First-principles data

We ran GGA-PBEsol on Ag3Cu3Sn2 (Pmm2) (-1% biaxial strain in the (001) plane) and found that its longest Cu bond length in the first coordination shell is 3.024 angstrom and its (001) out-of-plane strain is 1.565 %.
When IrNi5Cu2Al8 (Cmmm) is calculated with GGA-PBEsol, the longest Cu bond length in the first coordination shell is 2.518 angstrom.
We ran GGA-PBEsol on Cu3TaAs2I2 (Cmm2) (-0.75% biaxial strain in the (010) plane) (remark: doubtful) and found that its longest Cu bond length in the first coordination shell is 3.008 angstrom.
We ran GGA-PBE on enargite (Cu3AsS4) (-1% biaxial strain in the (001) plane) and found that its longest Cu bond length in the first coordination shell is 2.316 angstrom and its (001) out-of-plane strain is 0.567 %.